First-principles data

LiCuSbO<sub>4</sub> (Imma, #74) / r2SCAN / hole mass (along a) 1.9 m_e / hole mass (along c) 4.4 m_e / hole mass (along b) 8.5 m_e
BeZnSi<sub>2</sub>As<sub>4</sub> (I-4, #82) / r2SCAN / hole mass (in the ab plane) 0.39 m_e / hole mass (along c) 0.38 m_e